{"formula": "single Cs atom on free-standing monolayer 1H-WS2 with one S of the top layer substituted by O", "xc": "HSE06+rVV10 on r2SCAN+rVV10 geometries", "remark": "the same calculation in r2SCAN+rVV10 missed its lab check", "binding strength at the deepest site, measured from the isolated atom (positive if bound) [eV]": 2.15, "energy at the penetration transition state, referenced to the free atom [eV]": 11.81, "energy relative to an adatom on the pristine sheet at its deepest site [eV]": -0.51, "energy at the top of the pass-through path measured from the adatom state on the pristine monolayer [eV]": 13.45}
{"formula": "Ru", "sg": "P63/mmc", "case": "interstitial-interstitial B–O complex, 96-site supercell, 3.16 Å apart, sharing 1 host neighbour, B beside 6 Ru, O beside 4 Ru", "xc": "r²SCAN", "remark": "not checked against measurements; may not be converged with the cell's size", "binding energy of the complex (positive if association is favoured) [eV]": -0.178}
{"formula": "Rh", "sg": "Fm-3m", "case": "Cu_Rh + O_i defect complex, 108-site supercell", "xc": "PBEsol on rescaled r2SCAN geometries", "remark": "not checked against measurements", "binding energy (most stable structure identified, positive for attraction and negative for repulsion) [eV]": 0.374}
{"formula": "single B atom on free-standing h-BN (monolayer), four-atom vacancy of one N and its three neighbours, 6 rim atoms → O", "xc": "r2SCAN+rVV10", "remark": "barely checked against measurements", "energy released on binding the free atom at its most stable site [eV]": 2.51, "deepest-site energy referenced to an adatom on the defect-free sheet [eV]": -1.87}